ZnCu2Pt (P4/mmm); DFT (r2SCAN); formation energy -0.3 eV per atom
Sb2SeCl (R-3m), temperature: 300, doping: 20; DFT (r2SCAN); conductivity mass with 10²⁰ electrons per cm³ at 300 K 0.29 mₑ; complexity factor with 10²⁰ electrons per cm³ at 300 K 1.9; conductivity mass with 10²⁰ holes per cm³ at 300 K 0.58 mₑ; complexity factor with 10²⁰ holes per cm³ at 300 K 1.0; two-signed Seebeck coefficient at 300 K -22 μV/K
KLiAl2Sb2 (P3m1); DFT (r2SCAN); hole mass in the heaviest direction 1.13 mₑ; density-of-states mass of the holes 1.16 mₑ; holes' distance to the next band at their edge 0.84 eV; holes' least distance to the next band, among the states near their edge 0.68 eV
TiTl2Cl6 (Fm-3m), temperature: 600, doping: 21; DFT (r2SCAN); conductivity mass with 10²¹ electrons per cm³ at 600 K 3.08 mₑ; complexity factor with 10²¹ electrons per cm³ at 600 K 1.7; peak power factor with electrons at 600 K for 10 fs along the best axis 32.4 μW/(cm K²); conductivity mass with 10²¹ holes per cm³ at 600 K 1.59 mₑ; complexity factor with 10²¹ holes per cm³ at 600 K 3.8; peak power factor with holes at 600 K for 10 fs along the best axis 54.4 μW/(cm K²)
pyrochlore Sc2Ge2O7; DFT (r2SCAN); electronic permittivity by r2SCAN 4.40
AsSI (Pna21); r2SCAN+rVV10; calculated Kane energy of the transition across the least direct gap 0.08 eV; calculated height of the onset of absorption above the band gap 0.05 eV
AuBa (Pm-3m); DFT-PBEsol; logarithmic mean energy of the phonons that couple 6.4 meV; London penetration depth without defects 44 nm; coherence length without defects 978 nm; product of λ and the phonons' mean square energy 29 meV²
Nb2O5 (P2/m); an independent-particle absorption spectrum (r2SCAN, shifted to HSE06's gap); birefringence at 589 nm 0.410; refractive index at 589 nm 2.46; calculated height of the onset of absorption above the band gap 0.98 eV [experimental value: Nb2O5 (B, C2/c): refractive index = 2.64 (at 632.8 nm)]
Si6IBr (P21/m), spin-paired calculation; r2SCAN+D4; formation energy -0.2 eV per atom
K2NO3I (R3m); DFT (r2SCAN); calculated least direct gap 3.41 eV
Cu3CsO2 (P-3m1), temperature: 300, bands: hse06, carriers: holes, doping: 19; derived from HSE06 and from r2SCAN's bands fitted to HSE06's (with spin-orbit coupling); calculated band gap with spin-orbit coupling 2.84 eV
AuLiNa (Fmmm); DFT (r2SCAN); density 5.86 g/cm³; energy above competing phases 36 meV/atom; cohesive energy 2.37 eV/atom; states at Fermi level 0.29 per eV per atom